| Formula | Symmetry | Case | Functional | Remark | Zirconium-91 principal hyperfine coupling (smallest in magnitude) [MHz] | Zirconium-91 principal hyperfine coupling (intermediate in magnitude) [MHz] | Zirconium-91 principal hyperfine coupling (largest in magnitude) [MHz] |
|---|---|---|---|---|---|---|---|
| baddeleyite (zirconium oxide) | - | pair made of a Hf substitutional on Zr and a N substitutional on O (Hf(Zr)–N(O)), charge 0, spin 1/2, on the O site with 3 Zr at a mean 2.09 Å, about C1 symmetry, nucleus: Zr with 6 O at 2.07 to 2.28 Å and 1 N at 2.12 Å, 2.12 Å from the atom with the most spin | hybrid DFT (HSE06) | this charge is never the stable one; the isotropic part is numerically unsure by about 3 MHz; the isotropic part lacks core polarization | 10.1 | 15.3 | 16.1 |
| HfZrO4 | Pc | Y on Hf's site, polar orthorhombic phase, Hf and Zr in alternate (001) planes, charge +1, spin 1, about C1 symmetry, nucleus: Zr with 7 O at 2.06 to 2.24 Å, 4.21 Å from the atom with the most spin | hybrid DFT (HSE06) | a lower, rearranged state exists; the defect's images may have set the spin's place; the isotropic part is numerically unsure by about 3 MHz; the isotropic part lacks core polarization | 6.12 | 6.78 | 7.26 |